First-principles data

The reaction SiH3Cl → SiH3* + Cl* on a-HfO2 slab with 6.7 surface OH per nm² (10 Pa gas pressure, 1.19 nm² cell) was studied in transition-state theory on ωB97M-V//r²SCAN+rVV10 (remark: r2SCAN+rVV10 missed its lab check on sticking probabilities; a lower path may exist; an adduct forms first, over the path's highest saddle; one patch of a glass that a learned potential made), where its activation energy of the reaction from the adsorbed state, from the local Arrhenius slope at 250 °C equals 0.05 eV, its log10 of the rate constant from the adsorbed state in s⁻¹ at 250 °C equals 12.0 and its log10(r_fwd / s⁻¹) per site at 250 °C, reverse reaction neglected equals 3.7.
Within transition-state theory on r²SCAN+rVV10, the reaction O-H* + Ru(EtCp)2 → O-Ru(EtCp)* + EtCpH (Ru(EtCp)2 = bis(ethylcyclopentadienyl)ruthenium) at a full inhibitor layer of 3-hexyne (bound by hexyne + H* → C6H11*; 3.1 per nm²) on TiN(111), with a full layer of O in the places of the next N, and H on one O in three (1.62 nm² cell, gas at 10 Pa) (remark: not checked against measurements; from a constrained structure, not a true saddle; with estimated vibrations) is found to have an activation energy of the reaction from the adsorbed state, from the local Arrhenius slope at 250 °C of 5.16 eV, a log10 of the attempt frequency for reaction from the adsorbed state in s⁻¹ at 250 °C of 13.5, a log10 of the rate constant from the adsorbed state in s⁻¹ at 250 °C of -36.2 and a base-10 logarithm of the reactive sticking coefficient, 250 °C of -49.3.
Within transition-state theory on ωB97M-V//r²SCAN+rVV10, the reaction N-H* + Hf(NMe2)4 → N-Hf(NMe2)3* + HNMe2 (Hf(NMe2)4 = tetrakis(dimethylamido)hafnium) at a full inhibitor layer of phenol (bound by phenol → C6H5O* + H*; 1.7 per nm²) on amorphous Si3N4 with 4.3 NH2 and 4.3 NH per nm² (1.16 nm² cell, gas at 10 Pa) (remark: not checked against measurements; its edge-sharing tetrahedra may be unusually reactive; one patch of a glass that a learned potential made; the slab has a lower form; with estimated vibrations) is found to have an activation energy of the reaction from the adsorbed state, from the local Arrhenius slope at 250 °C of 0.87 eV, a log10 of the rate constant from the adsorbed state in s⁻¹ at 250 °C of 2.1, a log10 kr (reverse reaction, kr in s⁻¹) at 250 °C of 9.2 and a base-10 logarithm of the reactive sticking coefficient, 250 °C of -6.1.
The reaction HfCp2Me2 → HfC11H13* + CH3* (HfCp2Me2 = bis(cyclopentadienyl)dimethylhafnium) at a full inhibitor layer of pyridine (bound by pyridine → C5H4N* + ½ H2; 4.7 per nm²) on pristine Cu(111) (10 Pa gas pressure, 1.48 nm² cell) was studied in transition-state theory on r²SCAN+rVV10 (remark: not checked against measurements; a structure isn't fully relaxed; a surface atom is drawn up, over an unknown barrier; from a constrained structure, not a true saddle; the inhibitors move aside, over an unknown barrier; with estimated vibrations), where its activation energy of the reaction from the adsorbed state, from the local Arrhenius slope at 250 °C equals 5.15 eV, its log10 of the attempt frequency for reaction from the adsorbed state in s⁻¹ at 250 °C equals 12.0, its log10 of the rate constant from the adsorbed state in s⁻¹ at 250 °C equals -37.5 and its base-10 logarithm of the reactive sticking coefficient, 250 °C equals -50.5.
Within transition-state theory on ωB97M-V//r²SCAN+rVV10, the reaction O-H* + Ir(acac)3 → O-Ir(acac)2* + Hacac (Ir(acac)3 = tris(acetylacetonato)iridium) at a full inhibitor layer of (dimethylamino)trimethylsilane (bound by SiMe3(NMe2) + H* → SiC3H9* + C2H7N; 2.8 per nm²), less one molecule per cell, on a-SiO2 slab with 4.1 surface OH per nm² (10 Pa gas pressure, 1.45 nm² cell) (remark: not checked against measurements; from a constrained structure, not a true saddle; one patch of a glass that a learned potential made; the slab has a lower form; the top may be a constrained point on the way into the layer; with estimated vibrations) is found to have an activation energy of the reaction from the adsorbed state, from the local Arrhenius slope at 250 °C of 1.22 eV, a log10 of the rate constant from the adsorbed state in s⁻¹ at 250 °C of -1.2, a log10 kr (reverse reaction, kr in s⁻¹) at 250 °C of 10.2 and a base-10 logarithm of the reactive sticking coefficient, 250 °C of -14.0.
Within transition-state theory on r²SCAN+rVV10, the reaction Hf(MeCp)2Me(OMe) → C14H19HfO* + H* (by C-H scission; Hf(MeCp)2Me(OMe) = methoxo(methyl)bis(methylcyclopentadienyl)hafnium) on bare NiAl(110) (0.92 nm² cell, gas at 10 Pa) (remark: this method missed its lab check on sticking probabilities) is found to have an activation energy of the reaction from the adsorbed state, from the local Arrhenius slope at 250 °C of 0.82 eV, a log10 of the attempt frequency for reaction from the adsorbed state in s⁻¹ at 250 °C of 12.7, a log10 of the rate constant from the adsorbed state in s⁻¹ at 250 °C of 4.9, a log10 kr (reverse reaction, kr in s⁻¹) at 250 °C of 5.4 and a base-10 logarithm of the reactive sticking coefficient, 250 °C of -4.6.
Within transition-state theory on HSE06-D3(BJ)//r²SCAN+rVV10, the reaction [C2H5O]* + MoCl5 → Cl* + [C2H5O]MoCl4 at a full inhibitor layer of ethanol (bound by EtOH + OH* → C2H5O* + H2O; 4.7 per nm²), less one molecule per cell, on a-Ta2O5 slab with 4.7 surface OH per nm² (10 Pa gas pressure, 1.27 nm² cell) (remark: not checked against measurements; from a constrained structure, not a true saddle; one patch of a glass that a learned potential made; the slab has a lower form; the top may be a constrained point on the way into the layer; with estimated vibrations) is found to have an activation energy of the reaction from the adsorbed state, from the local Arrhenius slope at 400 °C of 0.87 eV and a log10 of the rate constant from the adsorbed state in s⁻¹ at 400 °C of 5.4.
The reaction MoO2Cl2 → MoOCl2* + O* at a full inhibitor layer of octylphosphonic acid (bound by OctPO3H2 → PC8H18O3* + ½ H2; 5.9 per nm²) on pristine Mo(110) (10 Pa gas pressure, 1.54 nm² cell) was studied in transition-state theory on rev-vdW-DF2//r²SCAN+rVV10 (remark: not checked against measurements; a structure isn't fully relaxed; from a constrained structure, not a true saddle; the inhibitors move aside, over an unknown barrier; with estimated vibrations), where its activation energy of the reaction from the adsorbed state, from the local Arrhenius slope at 400 °C equals 4.33 eV, its log10 of the rate constant from the adsorbed state in s⁻¹ at 400 °C equals -20.9 and its base-10 logarithm of the reactive sticking coefficient, 400 °C equals -34.5.
Within transition-state theory on rev-vdW-DF2//r²SCAN+rVV10, the reaction O-[C3H9Si]* + HfCl4 → O-HfCl3* + [C3H9Si]Cl at a full inhibitor layer of (dimethylamino)trimethylsilane (bound by SiMe3(NMe2) + H* → SiC3H9* + C2H7N; 2.8 per nm²) on native oxide of Co metal (wurtzite CoO(0001) model, 5.7 bridging OH groups per nm²) (10 Pa gas pressure, 1.40 nm² cell) (remark: not checked against measurements; this method nearly closes the oxide's gap; with estimated vibrations) is found to have an activation energy of the reaction from the adsorbed state, from the local Arrhenius slope at 250 °C of 1.30 eV, a log10 of the rate constant from the adsorbed state in s⁻¹ at 250 °C of -2.5 and a base-10 logarithm of the reactive sticking coefficient, 250 °C of -17.3.
Within transition-state theory on rev-vdW-DF2//r²SCAN+rVV10, the reaction Si-H* + Si3H8 → Si-SiH3* + SiH3(SiH3) on Si(110), with one H on each top Si atom (1.25 nm² cell, gas at 10 Pa) (remark: this method missed its lab check on sticking probabilities) is found to have an activation energy of the reaction from the adsorbed state, from the local Arrhenius slope at 250 °C of 2.28 eV, a log10 of the rate constant from the adsorbed state in s⁻¹ at 250 °C of -10.3, a log10 kr (reverse reaction, kr in s⁻¹) at 250 °C of -10.7 and a base-10 logarithm of the reactive sticking coefficient, 250 °C of -24.1.
The reaction Mo(NtBu)2(NMe2)* + H2 → MoH(NtBu)2* + HNMe2 on amorphous MoO3 with 4.1 OH per nm² (a model of molybdenum's native oxide), carrying the product of O-H* + Mo(NtBu)2(NMe2)2 → O-Mo(NtBu)2(NMe2)* + HNMe2 (10 Pa gas pressure, 1.46 nm² cell) was studied in transition-state theory on rev-vdW-DF2//r²SCAN+rVV10 (remark: not checked against measurements; from a constrained structure, not a true saddle; one patch of a glass that a learned potential made; with estimated vibrations), where its activation energy of the reaction from the adsorbed state, from the local Arrhenius slope at 250 °C equals 1.06 eV, its log10 of the rate constant from the adsorbed state in s⁻¹ at 250 °C equals 1.7 and its base-10 logarithm of the reactive sticking coefficient, 250 °C equals -11.2.
Within transition-state theory on rev-vdW-DF2//r²SCAN+rVV10, the reaction Ru(EtCp)2 → C14H17Ru* + H* (by C-H scission; Ru(EtCp)2 = bis(ethylcyclopentadienyl)ruthenium) at a full inhibitor layer of 1-hexene (bound by BuCHCH2 → C6H11* + ½ H2; 4.4 per nm²), less one molecule per cell, on pristine Ru(0001) (10 Pa gas pressure, 1.57 nm² cell) (remark: not checked against measurements; an unconfirmed saddle; with estimated vibrations) is found to have an activation energy of the reaction from the adsorbed state, from the local Arrhenius slope at 250 °C of 0.52 eV, a log10 of the rate constant from the adsorbed state in s⁻¹ at 250 °C of 7.8, a log10 kr (reverse reaction, kr in s⁻¹) at 250 °C of 7.3 and a base-10 logarithm of the reactive sticking coefficient, 250 °C of -3.0.
Within transition-state theory on rev-vdW-DF2//r²SCAN+rVV10, the reaction Mo(PhEt)(PhEt·H)* + H2 → MoH(PhEt)* + PhEt·H2 on a-Al2O3 (7.2 OH/nm²) bearing O-Mo(PhEt)(PhEt·H)* formed by O-H* + Mo(PhEt)2 → O-Mo(PhEt)(PhEt·H)* (10 Pa gas pressure, 2.22 nm² cell) (remark: not checked against measurements; a lower path may exist; a spin crossing wasn't calculated; a structure isn't fully relaxed; an unconfirmed saddle; its electronic state is in doubt; one patch of a glass that a learned potential made; the saddle may be that of another motion; the slab has a lower form; with estimated vibrations) is found to have an activation energy of the reaction from the adsorbed state, from the local Arrhenius slope at 250 °C of 1.44 eV, a log10 of the rate constant from the adsorbed state in s⁻¹ at 250 °C of -2.0, a log10 kr (reverse reaction, kr in s⁻¹) at 250 °C of 8.6 and a base-10 logarithm of the reactive sticking coefficient, 250 °C of -14.9.
The reaction [C6H5N]H* + Zr(NMe2)4 → [C6H5N]Zr(NMe2)3* + HNMe2 (Zr(NMe2)4 = tetrakis(dimethylamido)zirconium) at a full inhibitor layer of aniline (bound by aniline → C6H6N* + ½ H2; 2.7 per nm²) on pristine W(110) (10 Pa gas pressure, 1.48 nm² cell) was studied in transition-state theory on optB88-vdW//r²SCAN+rVV10 (remark: not checked against measurements; with estimated vibrations), where its activation energy of the reaction from the adsorbed state, from the local Arrhenius slope at 250 °C equals 0.84 eV, its log10 of the rate constant from the adsorbed state in s⁻¹ at 250 °C equals -0.1, its log10 kr (reverse reaction, kr in s⁻¹) at 250 °C equals 3.6 and its base-10 logarithm of the reactive sticking coefficient, 250 °C equals -8.9.
The reaction MoCl5 → MoCl4* + Cl* on Co(0001), with a full layer of H in fcc hollows (0.84 nm² cell, gas at 10 Pa) was studied in transition-state theory on r²SCAN+rVV10 (remark: this method missed its lab check on sticking probabilities; a structure isn't fully relaxed; another reaction may be faster; the adsorbed molecule has a nearly broken bond; the saddle may be that of another motion), where its activation energy of the reaction from the adsorbed state, from the local Arrhenius slope at 250 °C equals 0.74 eV, its log10 of the attempt frequency for reaction from the adsorbed state in s⁻¹ at 250 °C equals 13.4, its log10 of the rate constant from the adsorbed state in s⁻¹ at 250 °C equals 6.3 and its log10(r_fwd / s⁻¹) per site at 250 °C, reverse reaction neglected equals 1.4.
Within transition-state theory on rev-vdW-DF2//r²SCAN+rVV10, the reaction N-H* + Ru(EtCp)2 → N-Ru(EtCp)* + EtCpH (Ru(EtCp)2 = bis(ethylcyclopentadienyl)ruthenium) at a full inhibitor layer of (dimethylamino)trimethylsilane (bound by SiMe3(NMe2) + H* → SiC3H9* + C2H7N; 2.5 per nm²) on amorphous Si2N2O with 1.7 NH2, 3.4 OH and 3.4 NH per nm² (1.18 nm² cell, gas at 10 Pa) (remark: not checked against measurements; a higher saddle may lie on the way; from a constrained structure, not a true saddle; its edge-sharing tetrahedra may be unusually reactive; one patch of a glass that a learned potential made; the slab has a lower form; with estimated vibrations) is found to have an activation energy of the reaction from the adsorbed state, from the local Arrhenius slope at 250 °C of 3.41 eV, a log10 of the rate constant from the adsorbed state in s⁻¹ at 250 °C of -20.0, a log10 kr (reverse reaction, kr in s⁻¹) at 250 °C of 10.3 and a base-10 logarithm of the reactive sticking coefficient, 250 °C of -33.6.